DFT results

1. Ba4IrCuZn2 [P-6m2], (11-20) surface, 11.1 Å film: HSEsol vacuum work function 2.51 eV